Simulation summary

- rhombohedral KCd₃InO₅ (space group R3m): r²SCAN net moment 0.00 μB/atom
- SnGeTe2 (space group Cm): r2SCAN+rVV10 net moment 0.00 μB/atom